We ran optB88-vdW on the (11-20) facet of CuPt-ordered Ga0.5In0.5As (R3m) (4.2 Å film) (remark: doubtful: it includes the strain energy of another functional's geometry) and found that its γ_surf is 0.51 J/m2.
We ran DFT (PBEsol) on the (010) facet of PbSn3O8 (Cmmm) (3.4 Å film) and found that its computed energy band gap is 0.00 eV.